Formula  Symmetry  System  Functional  Remark  ΔE_sub [eV]
trigonal AlCo2Si2  P-3m1, trigonal  Ru_Co, sublattice concentration 1/12  HSE06  -  -0.1
orthorhombic GaCoCuO4  Imma, orthorhombic  Rh_Co, sublattice concentration 1/4  rMS-RPBEl  not the ground state; doubtful: it includes the strain energy of another functional's geometry  1.6
orthorhombic AlCu4Ca2Ge3  C222, orthorhombic  Co_Cu (site 2 of 3), sublattice concentration 1/12  r2SCAN  -  0.1
rhombohedral AuBa2O2Cl  R-3m, rhombohedral  Br_Cl, sublattice concentration 1/7  HSE06  doubtful: it includes the strain energy of another functional's geometry  0.4
orthorhombic HgTlAsS3  Cmce, orthorhombic  Ga_Hg, sublattice concentration 1/4  HSE06  doubtful: it includes the strain energy of another functional's geometry  -0.1
rhombohedral TiHf7C8  R-3m, rhombohedral  W_Hf (site 2 of 4), sublattice concentration 1/21  HSE06  doubtful: it includes the strain energy of another functional's geometry  1.9
3R-MoS2  -  vanadium-for-Mo substitution, sublattice concentration 1/12  PET-OMat-S+D3(BJ) (machine-learned potential)  -  -0.1
tetragonal Pd7ZrAs2  I4/mmm, tetragonal  Ta_Zr, sublattice concentration 1/5  MACE-MPA-0 (machine-learned potential)  -  1.5
orthorhombic RhZnScO4  Imma, orthorhombic  Ru_Rh, sublattice concentration 1/4  PET-OMat-S+D3(BJ) (machine-learned potential)  -  0.3
hexagonal Ni7W  P-6m2, hexagonal  Mn_Ni (site 3 of 3), sublattice concentration 1/21  PBEsol  -  0.2
Rb2PdI6  Fm-3m  Cs substituting for Rb, 1 in 8  HSE06  -  -0.2
B2 AlCo  Pm-3m, cubic  Sb_Co, sublattice concentration 1/16  r2SCAN  doubtful: two programs disagree under PBEsol  4.1
monoclinic Hf3Sr2S8  C2/m, monoclinic  Cl_S (site 1 of 3), sublattice concentration 1/16  PBEsol  -  0.2
InAlSe2  I4/mcm  P substituting for Se, 1 in 16  PBEsol  -  1.4
rhombohedral Al4CuNi2Co  R-3m, rhombohedral  Fe_Ni, sublattice concentration 1/8  SevenNet-l3i5 (machine-learned potential)  -  0.3
hexagonal Fe2Mn3Ge3  P6_3/mcm, hexagonal  Mo_Fe, sublattice concentration 1/8  MACE-MPA-0 (machine-learned potential)  -  0.2